First-principles data

RPBE//r2SCAN+rVV10 gives the reaction Hf* + DME(g) → Hf(DME)* (DME = 1,2-dimethoxyethane) at a top Hf atom (originally bonded to 4 O and 3 Cl) on Cl-covered monoclinic HfO₂(1̄11), 9.2 Cl atoms/nm² (1.31 nm² cell) (remark: not checked against measurements; includes the strain of a crowded layer; may include a rearrangement of the surface) a reaction energy of the ligand's uptake of -2.80 eV.

RPBE//r2SCAN+rVV10 gives the reaction Al(NMe2)* + F* + Ga(NMe2)3(g) → Al(NMe2)2* + GaF(NMe2)2(g) at a top Al atom (originally bonded to 5 F) on 5-fold site of α-AlF₃(011̄2) (1.92 nm² cell) (remark: not checked against measurements; a state may be metastable) a reaction energy of the ligand's uptake of 0.74 eV.